{"formula": "orthorhombic GdFeO₃", "xc": "r2SCAN+U", "one-dimensional rms displacement of Gd atoms at 298 K [Å]": 0.069, "one-dimensional rms displacement of Fe atoms at 298 K [Å]": 0.063, "one-dimensional rms displacement of O atoms at 298 K [Å]": 0.076}
{"formula": "Ba2SrB2S6", "sg": "C2/m", "case": "holes", "xc": "HSE06 with spin–orbit coupling", "maximum power factor divided by relaxation time at 300 K [×10¹⁰ W/(m K² s)]": 9.7, "maximum power factor divided by relaxation time at 600 K [×10¹⁰ W/(m K² s)]": 25, "maximum power factor divided by relaxation time at 900 K [×10¹⁰ W/(m K² s)]": 36}